Q: What does DFT (r2SCAN) give for Rh2MgCaO2 (Fmmm)?
A: The volume is 14.3 Å³ per atom.

Task: estimate the r2SCAN+D3(BJ) result for GaB3N2As2 (Imm2).
Answer: volume 15.5 Å³ per atom

Q: What does PET-OMat-S (machine-learned potential) give for In2AlAg (Amm2)?
A: The volume is 22.8 Å³ per atom.

Task: estimate the DFT (PBEsol) result for Sn2PbSe3 (P-3m1).
Answer: volume 27.0 Å³ per atom